| formula | space group | case | theory | remark | result | experiment |
|---|---|---|---|---|---|---|
| AuCu3-type YIn3 | Pm-3m | - | DFT (r2SCAN) | - | electronic DOS in a window of about ±0.2 eV centered on the Fermi energy 0.446 states/eV per atom | - |
| ordered Zr0.5Ti0.5N | P4/mmm | - | optB88-vdW | - | electronic DOS in a window of about ±0.2 eV centered on the Fermi energy 0.446 states/eV per atom | - |
| S3 Se1 Ti1 W1 | P3m1 | at the lattice parameters of WSnS3Se | DFT-PBE | - | electronic DOS in a window of about ±0.2 eV centered on the Fermi energy 0.372 states/eV per atom | - |
| α-NiS | - | biaxial ε∥ = +1.2%, (11-20) plane | DFT (r2SCAN) | - | electronic DOS in a window of about ±0.2 eV centered on the Fermi energy 0.590 states/eV per atom | - |
| Nb1 Si6 Ta2 | C222 | +2% biaxial strain in (001), no Poisson relaxation | rSCAN | - | electronic DOS in a window of about ±0.2 eV centered on the Fermi energy 0.309 states/eV per atom | - |
| Cr1 S2 | Pnnm | - | DFT-PBEsol | doubtful | electronic DOS in a window of about ±0.2 eV centered on the Fermi energy 0.415 states/eV per atom | - |
| Ge2 Ni1 Pt3 Si2 | Pm | biaxial ε∥ = -4.5%, (001) plane | PW91 | - | electronic DOS in a window of about ±0.2 eV centered on the Fermi energy 0.331 states/eV per atom | - |
| Nb1 S1 Se3 W1 | P3m1 | at the lattice parameters of WTiSSe3 | PBE+D3(BJ) | - | electronic DOS in a window of about ±0.2 eV centered on the Fermi energy 0.491 states/eV per atom | - |
| Co1 Cu3 | Fm-3m | at the lattice parameters of Cu3Al | WC | - | electronic DOS in a window of about ±0.2 eV centered on the Fermi energy 1.499 states/eV per atom; Fermi velocity averaged over the Fermi surface 1.805 10⁵ m/s; electron spin polarization in an energy window around EF -76.50 %; largest on-site spin moment 1.583 μ_B | - |
| Si2 Ta1 Ti1 | P-6m2 | +2.4% [001] uniaxial strain | DFT-PBEsol | - | electronic DOS in a window of about ±0.2 eV centered on the Fermi energy 0.466 states/eV per atom; Fermi velocity averaged over the Fermi surface 5.945 10⁵ m/s | - |
| Li2 Mg1 Sb1 | P4/mmm | at the lattice parameters of Li2MgBi | DFT-PBE | - | electronic DOS in a window of about ±0.2 eV centered on the Fermi energy 0.232 states/eV per atom; Fermi velocity averaged over the Fermi surface 8.010 10⁵ m/s; isotropic shear modulus μ (Hill approximation) 24.37 GPa; Hill-averaged Young's modulus 55.53 GPa; C11 72.27 GPa; C12 2.53 GPa | - |
| ordered Nb0.5Ta0.5C | R3m | - | rev-vdW-DF2 | - | electronic DOS in a window of about ±0.2 eV centered on the Fermi energy 0.420 states/eV per atom; Fermi velocity averaged over the Fermi surface 5.438 10⁵ m/s | - |
| Zr2SSe2Te | - | sheet, -1% biaxial strain in its plane | WC | doubtful | electronic DOS in a window of about ±0.2 eV centered on the Fermi energy 0.148 states/eV per atom | - |
| Ge2 Ir1 Pt1 | Pmc2_1 | biaxial ε∥ = -3.6%, (010) plane | DFT-PBEsol | - | electronic DOS in a window of about ±0.2 eV centered on the Fermi energy 0.161 states/eV per atom | - |
| Pt6GaSb | P4/mmm | - | DFT (LDA) | - | electronic DOS in a window of about ±0.2 eV centered on the Fermi energy 0.416 states/eV per atom | - |
| As1 Cu1 F4 | Cmmm | P = 3 GPa | DFT-PBE | doubtful | electronic DOS in a window of about ±0.2 eV centered on the Fermi energy 0.474 states/eV per atom | - |
| Co9 Fe1 | P-6m2 | - | DFT-PBE | - | electronic DOS in a window of about ±0.2 eV centered on the Fermi energy 0.950 states/eV per atom; electron spin polarization in an energy window around EF -62.99 %; largest on-site spin moment 2.389 μ_B | - |
| Ag5 Sr1 | P6/mmm | - | RPBE | - | electronic DOS in a window of about ±0.2 eV centered on the Fermi energy 0.414 states/eV per atom | - |
| As1 Fe2 La1 N1 | Cmcm | - | MS2 | - | electronic DOS in a window of about ±0.2 eV centered on the Fermi energy 0.588 states/eV per atom | - |
| Co1 Fe2 Pd1 | Imm2 | at the lattice parameters of Fe2CoNi | DFT-PBE | - | electronic DOS in a window of about ±0.2 eV centered on the Fermi energy 1.023 states/eV per atom; Fermi velocity averaged over the Fermi surface 2.579 10⁵ m/s; electron spin polarization in an energy window around EF -38.96 %; largest on-site spin moment 2.488 μ_B | - |
| Au1 Mn2 Zn1 | P4/mmm | - | revTPSS | not the ground state | electronic DOS in a window of about ±0.2 eV centered on the Fermi energy 0.515 states/eV per atom; Fermi velocity averaged over the Fermi surface 5.166 10⁵ m/s; electron spin polarization in an energy window around EF -37.57 %; largest on-site spin moment 3.736 μ_B | - |
| As1 Li1 Se2 | P4/mmm | - | DFT-PBEsol | doubtful | electronic DOS in a window of about ±0.2 eV centered on the Fermi energy 0.158 states/eV per atom | - |
| gray tin (Sn) | - | - | DFT (LDA) | - | electronic DOS in a window of about ±0.2 eV centered on the Fermi energy 0.053 states/eV per atom; isotropic shear modulus μ (Hill approximation) 23.63 GPa; Hill-averaged Young's modulus 60.48 GPa; C11 68.53 GPa; C12 34.46 GPa; C44 29.41 GPa | C11 69 GPa (semiconducting form), C12 29.3 GPa (semiconducting form), C44 36.2 GPa (semiconducting form); Sn (β, I41/amd): shear modulus 18 GPa, Young's modulus 49.9 GPa (293 K) |
| SrNbSbS6 | P312 | -1.5% uniaxial strain along [0001] | DFT-PBEsol | doubtful | electronic DOS in a window of about ±0.2 eV centered on the Fermi energy 0.157 states/eV per atom | - |
| As1 In2 N1 | P3m1 | biaxial ε∥ = -1.5%, (10-10) plane | DFT-PBE | - | electronic DOS in a window of about ±0.2 eV centered on the Fermi energy 0.179 states/eV per atom | - |
| N4 Nb2 Ta1 Zr1 | P-6m2 | -1.5% [0001] uniaxial strain | DFT (r2SCAN) | - | electronic DOS in a window of about ±0.2 eV centered on the Fermi energy 0.240 states/eV per atom; elastic strain energy 4.682 meV per atom; axial stress under uniaxial loading (tensile positive) -8.913 GPa | - |
| MgCu2 Laves phase | - | P = 10 GPa | DFT (LDA) | - | electronic DOS in a window of about ±0.2 eV centered on the Fermi energy 0.404 states/eV per atom | - |
| Mo1 Se4 Ta1 | - | ultrathin sheet, at the lattice parameters of TaMoS4 | DFT-PBEsol | - | electronic DOS in a window of about ±0.2 eV centered on the Fermi energy 0.767 states/eV per atom | - |
| Cr1 Fe1 S1 Te1 | P3m1 | - | DFT-PBEsol | doubtful | electronic DOS in a window of about ±0.2 eV centered on the Fermi energy 0.586 states/eV per atom | - |
| Nb1 Pt1 S4 | P2/m | - | PBE+D3(BJ) | - | electronic DOS in a window of about ±0.2 eV centered on the Fermi energy 0.615 states/eV per atom | - |
| Mo1 N1 | P6_3/mmc | - | DFT-PBEsol | - | electronic DOS in a window of about ±0.2 eV centered on the Fermi energy 0.377 states/eV per atom | - |
| C1 N1 Ta1 W1 | Pmm2 | - | SCAN | - | electronic DOS in a window of about ±0.2 eV centered on the Fermi energy 0.086 states/eV per atom | - |